First-principles data

At the rev-vdW-DF2 level, Ba8Bi3C6H6Te3I4F15 (P3, trigonal) shows a density of 5.28 g/cm³ and an energy above competing phases of 30 meV/atom.

According to r2SCAN+rVV10, WTaInAsSe2 (P3m1, trigonal) has a net magnetic moment of 0.0 μB per atom.